When the reaction Ni(dmap)2* → Ni(CH3N(CH3)CH2C(CH3)O)(dmap)* + H* on Ni/Si-terminated NiSi(111) precovered with 2.6 H per nm² (1.54 nm² cell, dmap: 1-dimethylamino-2-propoxide) is calculated with RPBE//rev-vdW-DF2 (remark: the layer rearranges into a higher form than its reference, and a lower one may exist), the forward activation barrier from the adsorbed reactant is 1.99 eV and the transition-state energy relative to the gas-phase reactant is 0.11 eV.